crystal; symmetry; functional; remark; ZrNbFe₂P₂–ZrNbFe₂As₂ mixing energy (Pmn21 endmembers as reference) [meV per atom]
ZrNbFe₂AsP; Pmn2₁, #31; SCAN; doubtful: it includes the strain energy of another functional's geometry; 6.796